Calculated properties

With r2SCAN+rVV10 with HSE06 band edges, we obtain for a sulfur-site vacancy in MgPSeS$_2$ [No. 12] a (+1/0) defect level above the top of the valence band of 0.38 eV, a (+1/0) defect level below the bottom of the conduction band of 3.07 eV, a (0/-1) defect level above the top of the valence band of 3.02 eV, a (0/-1) defect level below the bottom of the conduction band of 0.42 eV, a (-1/-2) defect level above the top of the valence band of 3.26 eV and a (-1/-2) defect level below the bottom of the conduction band of 0.19 eV.
Calculations on monoclinic Nb$_6$C$_5$(10$\bar{1}$) surface (terminated by Nb over Nb$_4$C$_5$) with r2SCAN yield an E$_{vac}$ − E$_F$ of 3.66 eV.